DFT results

Calculations on orthorhombic MnCoNi$_{2}$ (Pmmm) with PBEsol (remark: not the ground state; doubtful) yield a formation energy from the elements of 0.09 eV atom⁻¹. With SevenNet-0 (machine-learned potential), we obtain for LuSc3Ga2Al2O12 (R3) a formation energy from the elements of -2.99 eV atom⁻¹. With RPBE, we obtain for hexagonal AuZn (P6$_{3}$/mmc) (remark: doubtful: it includes the strain energy of another functional's geometry) a formation energy from the elements of -0.13 eV atom⁻¹. Experiment gives AuZn (Pm-3m) a formation enthalpy of -46.1 kJ/mol (298 K). Calculations on CsReN2F2 (C2/c) with PBE (remark: doubtful: it includes the strain energy of another functional's geometry) yield a formation energy from the elements of -1.10 eV atom⁻¹. Calculations on rhombohedral Ga$_{2}$TeSe (R3m) with r²SCAN+D3(BJ) yield a formation energy from the elements of -0.52 eV atom⁻¹. With PBE, we obtain for orthorhombic PtPdSn$_{8}$ (C222) a formation energy from the elements of -0.25 eV atom⁻¹. Calculations on hexagonal YCl$_{3}$ (P6$_{3}$/m) with PBEsol yield a formation energy from the elements of -2.35 eV atom⁻¹. When YCl3 (C2/m) is measured, the formation enthalpy is -984 kJ/mol (298 K). Calculations on triclinic Mg$_{6}$ZnCdS$_{8}$ (P-1) with LDA (remark: doubtful: it includes the strain energy of another functional's geometry) yield a formation energy from the elements of -1.33 eV atom⁻¹.